DFT results

Compound; Space group; Theory; Remark; Excess enthalpy over a mechanical mixture of Amm2 WMoO₆ and Amm2 WCrO₆ [meV atom⁻¹]
tungsten chromium molybdenum oxide (W₂CrMoO₁₂); Pmm2; MACE-MPA-0 (machine-learned potential); doubtful: the cell and its end members may not have kept one structure; 3.945